Calculated properties

compound	space group	case	functional	computed bandgap energy [eV]
BaCaSn2O6	P4/mmm	-	HSE06+D3(BJ)	2.48
TiWO5	Pmm2	-0.8% uniaxial strain parallel to [010]	DFT-PBE	0.26